Simulation summary

| Crystal | Symmetry | Functional | Result |
|---|---|---|---|
| Ba3Sr4Sn4 | #71 | DFT (r2SCAN) | electric field gradient Vzz at Sr 2.98 ×10²¹ V/m²; quadrupole asymmetry parameter for strontium 0.94; magnitude of e²qQ/h at the Sr site 21.9 MHz; highest nuclear quadrupole resonance frequency of strontium 3.38 MHz |
| AcRuOsSi2 | I-4m2 | DFT (r2SCAN) | density of states at the Fermi energy including spin-orbit interaction 0.33 per eV per atom |
| La4AsTe3 | #166 | r²SCAN+rVV10 | heat of formation -1.87 eV atom⁻¹ |
| TiGeAs | P4/nmm | DFT (r2SCAN) | heat of formation -0.58 eV atom⁻¹ |